Computed values

- KVO$_{2}$(SO$_{4}$) (#14): r²SCAN+U E$_{form}$ -2.02 eV/atom
- Li$_{2}$Ni$_{7}$Ga$_{3}$ (#69): DFT-r2SCAN E$_{form}$ -0.29 eV/atom
- VFe$_{6}$Ge (#123): DFT-r2SCAN E$_{form}$ -0.07 eV/atom
- MgZr$_{3}$Zn$_{4}$ (#139): DFT-r2SCAN E$_{form}$ -0.29 eV/atom
- Ag$_{2}$BeGeS$_{4}$ (#82): DFT-r2SCAN E$_{form}$ -0.53 eV/atom
- L12 ScIr$_{3}$: DFT-r2SCAN E$_{form}$ -0.66 eV/atom
- Cu$_{2}$Nb$_{2}$O$_{7}$ (#2): r²SCAN+U E$_{form}$ -2.14 eV/atom
- MgCu2SiTe4 (#82): r²SCAN+rVV10 E$_{form}$ -0.30 eV/atom
- BaPt (#194): r²SCAN+rVV10 E$_{form}$ -0.85 eV/atom
- DyCuSn$_{2}$ (#63): DFT-r2SCAN E$_{form}$ -0.39 eV/atom
- MgIn$_{2}$SnAs$_{4}$ (#121): HSEsol E$_{form}$ -0.36 eV/atom
- Sr$_{5}$Bi$_{2}$O$_{2}$ (#123): r²SCAN+rVV10 E$_{form}$ -1.97 eV/atom
- Li$_{2}$ZnSiSe$_{4}$ (#82): r²SCANh E$_{form}$ -1.03 eV/atom
- DyPSe4 (P-1): DFT-HSE06 E$_{form}$ -0.98 eV/atom
- Ta$_{5}$B$_{6}$ (#65): DFT-r2SCAN E$_{form}$ -0.85 eV/atom
- ScHfSb (#139): DFT-r2SCAN E$_{form}$ -0.74 eV/atom